Calculations on hole carriers in Mg$_{4}$CdTe$_{5}$ (space group P3m1, no. 156) with r²SCAN + spin-orbit coupling yield a Seebeck coefficient S at T = 600 K and doping concentration 1e+18 cm⁻³ of 467 μV/K, a Seebeck coefficient S at T = 600 K and doping concentration 1e+19 cm⁻³ of 276 μV/K, a Seebeck coefficient S at T = 600 K and doping concentration 1e+20 cm⁻³ of 127 μV/K and a Seebeck coefficient S at T = 600 K and doping concentration 1e+21 cm⁻³ of 54 μV/K.

Calculations on electron transport in CaZnTi$_{2}$O$_{6}$ (space group C2/c, no. 15) with HSE06 + spin-orbit coupling yield a Seebeck coefficient S at T = 600 K and doping concentration 1e+18 cm⁻³ of -782 μV/K, a Seebeck coefficient S at T = 600 K and doping concentration 1e+19 cm⁻³ of -584 μV/K, a Seebeck coefficient S at T = 600 K and doping concentration 1e+20 cm⁻³ of -385 μV/K and a Seebeck coefficient S at T = 600 K and doping concentration 1e+21 cm⁻³ of -184 μV/K.

With HSE06 + spin-orbit coupling, we obtain for electrons in Sn(PF6)F (space group P1) a Seebeck coefficient S at T = 600 K and doping concentration 1e+18 cm⁻³ of -661 μV/K, a Seebeck coefficient S at T = 600 K and doping concentration 1e+19 cm⁻³ of -463 μV/K, a Seebeck coefficient S at T = 600 K and doping concentration 1e+20 cm⁻³ of -270 μV/K and a Seebeck coefficient S at T = 600 K and doping concentration 1e+21 cm⁻³ of -108 μV/K.

With HSE06 + spin-orbit coupling, we obtain for electrons in ZrTi2Ni9 (space group R-3m) a Seebeck coefficient S at T = 600 K and doping concentration 1e+18 cm⁻³ of 3 μV/K, a Seebeck coefficient S at T = 600 K and doping concentration 1e+19 cm⁻³ of 3 μV/K, a Seebeck coefficient S at T = 600 K and doping concentration 1e+20 cm⁻³ of 2 μV/K and a Seebeck coefficient S at T = 600 K and doping concentration 1e+21 cm⁻³ of -3 μV/K.

With r²SCAN + spin-orbit coupling, we obtain for electrons in BaAlSiH (space group P3m1) (remark: The undoped crystal's own electrons and holes change the coefficient by 10 μV/K or more up to 10¹⁸ per cm³ at 900 K, and the second set's often at heavier doping and lower temperature too. Those values hang on the gap, and on giving electrons and holes the same relaxation time. r2SCAN usually makes a gap too narrow. HSE06 gives these bands a gap of 1.18 eV) a Seebeck coefficient S at T = 600 K and doping concentration 1e+18 cm⁻³ of -628 μV/K, a Seebeck coefficient S at T = 600 K and doping concentration 1e+19 cm⁻³ of -430 μV/K, a Seebeck coefficient S at T = 600 K and doping concentration 1e+20 cm⁻³ of -235 μV/K and a Seebeck coefficient S at T = 600 K and doping concentration 1e+21 cm⁻³ of -73 μV/K.

Calculations on hole carriers in Mg$_{2}$Ir$_{5}$AlB$_{2}$ (space group P4/mbm, no. 127) with r²SCAN + spin-orbit coupling (remark: The undoped crystal's own electrons and holes change the coefficient by 10 μV/K or more up to 10²¹ per cm³ at 300 K, up to 10²¹ at 600 K and up to 10²¹ at 900 K, and the second set's often at heavier doping and lower temperature too. Those values hang on the overlap, and on giving electrons and holes the same relaxation time. r2SCAN can close a real gap) yield a Seebeck coefficient S at T = 600 K and doping concentration 1e+18 cm⁻³ of 9 μV/K, a Seebeck coefficient S at T = 600 K and doping concentration 1e+19 cm⁻³ of 9 μV/K, a Seebeck coefficient S at T = 600 K and doping concentration 1e+20 cm⁻³ of 9 μV/K and a Seebeck coefficient S at T = 600 K and doping concentration 1e+21 cm⁻³ of 8 μV/K.

Calculations on hole carriers in nitratine (NaNO$_{3}$) (space group R$\bar{3}$c, no. 167) with HSE06 + spin-orbit coupling (remark: The holes are so heavy that they may hop rather than move in bands, which the calculation assumes) yield a Seebeck coefficient S at T = 600 K and doping concentration 1e+18 cm⁻³ of 912 μV/K, a Seebeck coefficient S at T = 600 K and doping concentration 1e+19 cm⁻³ of 713 μV/K, a Seebeck coefficient S at T = 600 K and doping concentration 1e+20 cm⁻³ of 515 μV/K and a Seebeck coefficient S at T = 600 K and doping concentration 1e+21 cm⁻³ of 315 μV/K.

Calculations on hole carriers in rock-salt NdSb with r²SCAN + spin-orbit coupling (remark: The undoped crystal's own electrons and holes change the coefficient by 10 μV/K or more up to 10²¹ per cm³ at 300 K, up to 10²¹ at 600 K and up to 10²¹ at 900 K, and the second set's often at heavier doping and lower temperature too. Those values, of which some even have their sign reversed, hang on the overlap, and on giving electrons and holes the same relaxation time. r2SCAN can close a real gap. In the DFT code and without spin-orbit coupling, HSE06 gives these bands no gap) yield a Seebeck coefficient S at T = 600 K and doping concentration 1e+18 cm⁻³ of -15 μV/K, a Seebeck coefficient S at T = 600 K and doping concentration 1e+19 cm⁻³ of -15 μV/K, a Seebeck coefficient S at T = 600 K and doping concentration 1e+20 cm⁻³ of -13 μV/K and a Seebeck coefficient S at T = 600 K and doping concentration 1e+21 cm⁻³ of 20 μV/K.